Computed values

formula  system  functional  remark  result
amorphous In-Ga-Zn oxide (In:Ga:Zn = 1:3:6)  O atom (of a hydroxyl; neighbours Zn at 1.96 Å (which has 4 O), Zn at 2.01 Å (4 O); H at 0.969 Å; 0.97 Å from the defect) at interstitial H (charge -1; as a hydroxyl; nearest metals Ga at 2.3 Å, Zn at 2.3 Å, Zn at 2.6 Å, Zn at 2.7 Å and Zn at 2.8 Å)  HSE06 ΔSCF on r2SCAN geometries  a learned potential made the glass; metals trap two of the electrons, and in HSE06 such forms are almost never as stable as charge +1; without the cell's charged background, about 0.2 eV higher per unit of positive charge  XPS chemical shift ΔEb of the O 1s level relative to its mean in the defect-free film 0.13 eV
hydroxylated rutile SnO2(110), 4.7 OH_t and 4.7 OH_b per nm²  O atom (in C2H3O2; bonded to C; accepting an H bond from O) of the adsorbed product of the step OH* + AcOH → OAc* + H2O, adsorbate coverage of 0.78 per nm²  r2SCAN ΔSCF on r2SCAN+rVV10 geometries  not checked against measurements; the product may have lower forms  O 1s core-electron binding energy shift (ΔCEBE) relative to O bound to C in an isolated AcOH molecule -1.13 eV; O 1s CLS in the initial-state approximation, relative to O bonded to C in isolated AcOH molecules 0.49 eV; screening contribution to the O 1s binding energy shift with respect to O bound to C in gaseous AcOH -1.62 eV